First-principles data

GGA-PBEsol predicts that a (001)-oriented surface of monoclinic Au6Ag (C2/m) (19.1 Å thick) has a mean NN distance of 2.810 Å, a film thickness (nucleus to nucleus) of 17.74 Å and a minimum interatomic distance of 2.719 Å.
r²SCAN gives the (11-20) surface of GaAlN2 (P3m1) (7.9 Å film) an IP of 5.93 eV.